intermetallic Ni2Sn3, (0001) film, about 11 Å thick by SOGGA → calculated band gap 0.00 eV
intermetallic Ca5Ag(110) surface (P4/mmm, tetragonal), 8.0 Å film by r²SCAN+SOC → calculated band gap 0.00 eV
intermetallic Mn4RhCo3(100) surface (I4/mmm, tetragonal), 8.1 Å film by HSE06 → magnetic moment 2.69 Bohr magnetons per atom
YInO3 (yttrium indium oxide) (Pnma, orthorhombic), (001) surface plane, 5.5 Å film by LDA (remark: doubtful: it includes the strain energy of another functional's geometry) → specific surface energy 1.53 J/m²
Ge4Sb2Te7 (R-3m, rhombohedral), neutral Te vacancy (site 2 of 4), 52-atom cell, from the pure elements by HSE06 (remark: doubtful: it includes the strain energy of another functional's geometry) → E_f 1.54 eV
intermetallic HfPd14Ag (P4/mmm, tetragonal), neutral Pd vacancy (site 1 of 5), 32-atom cell by PBEsol → density of states N(E) averaged over approximately EF ± 0.4 eV 1.079 states/eV per atom
Cd2HgZnS4 (cadmium mercury zinc sulfide) (Pm, monoclinic), P substituting for S (next to 3 Cd and 1 Zn), 12.5% P by HSE06 → calculated largest spacing between adjacent energy levels near the Fermi level 1.344 eV, calculated energy gap between occupied and unoccupied states 0.000 eV
ZrMo2Ga4 (I4/mmm) by PBEsol → incompressibility 165 GPa
CN2Zr6(10-10) surface (P-31m, trigonal), 14.7 Å film by SOGGA → E_vac − EF 3.04 eV
TiRh4Zn2Ge (P4/mmm), neutral Ti-on-Rh antisite, 32-atom cell, from the pure elements by r2SCAN → E_f 1.58 eV
PdNiGe (palladium nickel germanide) (P-62m, hexagonal) by r2SCAN → E_f -0.40 eV per atom
intermetallic Ti4Ir3(0001) surface (P63/m, hexagonal), 11.0 Å film by HSE06 (remark: doubtful: it includes the strain energy of another functional's geometry) → specific surface energy 2.47 J/m²
LaZnSi (lanthanum zinc silicide) (I-4m2, tetragonal) by MACE-MPA-0 (machine-learned potential) → GH 50.81 GPa, polycrystalline Young's modulus (Hill) 122.6 GPa, C11 124.5 GPa, C12 49.38 GPa, C13 33.41 GPa, C33 144.4 GPa
C4Li3N4Na (Pm, monoclinic) by LDA → electron band mass 1.58 m_e
HgMg7S2Te6 (Pm, monoclinic) by PBEsol → theoretical density 4.074 g/cm³, average nearest-neighbor distance 2.654 Å, lattice parameter a 7.628 Å, lattice constant b 4.425 Å, lattice parameter c 14.72 Å, lattice parameter β (conventional cell) 100.1 deg
O6S2Sr, Cl substituting for S in a sheet, 12.5% Cl by WC → net spin magnetisation per cell 1 Bohr magnetons, highest spin magnetic moment among all atomic sites 0.222 Bohr magnetons